Computed values

formula & symmetry & theory & energy above hull [meV/atom] & cohesive energy [eV/atom] & density [g/cm³] \\
\hline
C$_{15}$H$_{6}$CuN$_{7}$S & Pmn2$_{1}$ & r2SCAN+rVV10 & 350 & 5.47 & 1.74 \\
C$_{15}$H$_{10}$BBrF$_{2}$N$_{2}$ & P$\bar{1}$ & r2SCAN+rVV10 & 249 & 5.36 & 1.81 \\